Computed values

- HfZrO4, sheet, +2% uniaxial strain in its plane, at right angles to a shortest lattice vector, other dimensions held: HSE06@PBE ionization potential 8.9 eV
- ordered W₀.₂₅Mo₀.₇₅S₀.₂₅Se₁.₇₅, free-standing 2D crystal: WC (remark: doubtful) ionization potential 5.5 eV